Calculated properties

Calculations on atomic O adsorbed on Rh(211) precovered with 1.7 (EtCp) per nm² (1.78 nm² cell) with optB88-vdW//rev-vdW-DF2 (remark: the same calculation in rev-vdW-DF2 missed its lab check on clean surfaces) yield a formation energy with H2O(g) and H2(g) as reference states of -0.15 eV.
With optB88-vdW//rev-vdW-DF2, we obtain for HI(a) → H(a) + I(a) on the Ir(111) surface predosed with fluorine to a coverage of 13.6 atoms/nm² (surface cell area 1.03 nm²) (remark: the same calculation in rev-vdW-DF2 missed its lab check on clean surfaces' barriers) a reverse activation barrier from the separately adsorbed products of 0.75 eV.
With HSE06, we obtain for the point defect Se_As in gallium monoarsenide (most stable configuration of each charge state) an isotropic elastic dipole in charge state +1 with the Fermi level at the VBM (positive for lattice expansion) of 1.8 eV.
Calculations on missing O atom with 2 H atoms added, near the boundary of monoclinic HfO2(001) on amorphous SiO2 (within monoclinic HfO2, 1.5 Å away from interface no. 1) with HISS (remark: one site in one model; a lower state of another sort isn't counted; not checked against measurements) yield a binding energy of 2 H relative to free atoms (positive = bound), in charge state +2 before and after of 6.33 eV and a binding energy (positive if bound) relative to 2 free H atoms (Fermi level at mid-gap of monoclinic HfO2) of 6.33 eV.
With HSE06 ΔSCF on r2SCAN+rVV10 geometries, we obtain for a C atom (in C5H4F3O2, which has no bond to the surface; bonded to O and 2 C; one of 2 alike) of reacted trifluoroacetylacetone (enol) (split into C5H4F3O2 (with no bond to the surface) and H (on N)) on (0001)-oriented β-Si3N4 with surface concentrations of 6.0 × 10¹⁴ NH2/cm² and 6.0 × 10¹⁴ NH/cm² (adsorption density 0.67 nm⁻²) (remark: its lab check passed, but had no case like this; other products may be lower) a C 1s core ionization energy (relative to the vacuum level of the surface with no adsorbate, calibrated using one experimental peak) of 291.00 eV.
With HSE06 on r2SCAN geometries, we obtain for an O atom (bonded to 3 In at 2.07 to 2.23 Å) (the lower in coupling of 2 such) in amorphous In2O3 (defect-free, melt-quenched sample 6) (remark: such values missed their lab check; a learned potential made the glass) a ¹⁷O C_Q of 4.68 MHz.
With r2SCAN+rVV10, we obtain for a C atom (in C2H6N; bonded to 3 H and N; one of 2 alike) of reacted Sn(NMe2)4 (split into C6H18N3Sn (on Cu) and C2H6N (on Cu)) on Cu(111) (clean surface) (adsorption density 0.67 nm⁻²) (remark: other products may be lower) a carbon–hydrogen bond length of 1.10 Å, a carbon–nitrogen bond length of 1.46 Å and a height relative to the topmost heavy atom of the surface before adsorption of 2.6 Å.
Calculations on a V_O carrying 2 extra H atoms near the Si4O5N2/Si(001) heterointerface (at a depth of 4.7 Å in amorphous Si4O5N2 from interface 1) with HISS (remark: one site in one model; a metastable level in HSE06; the passivant doesn't stay bonded at the defect; the same calculation in HSE06 missed its lab check) yield a +2/+1 CTL with respect to the VBM of Si of 0.25 eV.
Calculations on Sb_Si-P_Ge in zinc-blende SiGe (ordered alloy, +1 charge state, total spin 1/2, near-C3v symmetry) with r2SCAN on HSE06 geometries yield a total spin population on the Ge atoms of 0.28 electrons, a total spin population on the P atoms of 0.25 electrons, a total spin population on the Sb atoms of 0.22 electrons and a total spin population on the Si atoms of 0.25 electrons.
With rev-vdW-DF2, we obtain for the reaction acac* → CH3CCHC(CH3)O* + O* on Al-terminated NiAl(100) (acac: acetylacetonate) (remark: not checked against measurements) a reaction energy for separately adsorbed reactants and products of -0.98 eV.
With B3LYP-D4/C-PCM, we obtain for Ti(OSiH3)2(OH)-OSiH3(aq) (unreacted, with the bond to be attacked shown as a dash) a Ti–O(leaving group) distance of 1.807 Å.
With DD-r2SCAN, we obtain for N_i-Fe_Ga in gallium mononitride (total magnetization (μB): 3 for q = +1, 4 for q = 0, metastable minimum for q = +1) (remark: may be a broken-symmetry spin state; such values missed their lab check) a vertical luminescence energy for conduction-band electron capture, initial defect charge +1 of 1.14 eV, a vertical optical transition energy for electron ionization at q = 0 of 2.51 eV, a photon energy of vertical emission on hole capture at charge 0, if radiative of 1.18 eV and a vertical photoionisation energy for hole release from charge state +1 of 2.55 eV.